{"compound": "Ga₂AlN₂Sb", "space_group": "Imm2", "method": "HSE06", "mean density of states in a window of roughly ±0.2 eV centred on E_F [states/eV per atom]": 0.122}
{"compound": "Ni₃AgSn₂Sb", "space_group": "Cm", "method": "MACE-MPA-0 (machine-learned potential)", "polycrystalline shear modulus in the Voigt-Reuss-Hill approximation [GPa]": 33.24, "modulus of elasticity (Hill average) [GPa]": 88.58, "Poisson's ratio (Hill)": 0.332, "speed of sound (longitudinal, polycrystalline) [km s⁻¹]": 3.925, "transverse wave speed c_T in a polycrystalline solid [km s⁻¹]": 1.967, "θ_D from the mean sound velocity [K]": 251.8}